Computed values

low-density a-InGaZnO4 (ρ = 5.24 g/cm³), O atom (bonded to 3 In and 1 Zn; to 2 In and 1 Zn without the defect; 3.46 Å from the defect) at an O vacancy holding one H (charge -1; as H on metal; the missing O was bonded to 2 In, 1 Ga and 1 Zn; nearest metals Zn at 1.8 Å, Ga at 1.9 Å, In at 2.0 Å, In at 2.6 Å and In at 3.8 Å) by LAK on r2SCAN geometries (remark: such values missed their lab check; a learned potential made the glass; it may ionize in a larger cell; metals trap two of the electrons, and in HSE06 such forms are almost never as stable as charge +1) → quadrupole coupling C_Q of ¹⁷O 2.08 MHz
non-crystalline In–Ga–Zn oxide with [In]:[Ga]:[Zn] = 1:3:2, O atom (bonded to 2 Ga and 1 Zn at 1.81 to 1.99 Å), quenched, defect-free, sample ID 5 by LAK on r2SCAN geometries (remark: such values missed their lab check; a learned potential made the glass) → quadrupole coupling C_Q of ¹⁷O 4.93 MHz